Calculated properties

| Formula | Space group | Case | Method | DOS within ~0.4 eV of E_F [states/eV per atom] |
|---|---|---|---|---|
| Sc₂NO | R-3m | W_Sc center, 1-in-26 replacement | r²SCAN | 0.256 |